DFT (r2SCAN) run on Na2Mo3Te3O16 [C2] finished: elastic constant (C11) = 55.4 GPa, elastic constant (C12) = 25.0 GPa, elastic constant (C13) = 27.6 GPa, elastic constant (C22) = 60.5 GPa, elastic constant (C23) = 17.6 GPa, elastic constant (C33) = 58.7 GPa
DFT (r2SCAN) run on Mo3Ta2Ti [P4/mmm] finished: volume = 16.4 Å³/atom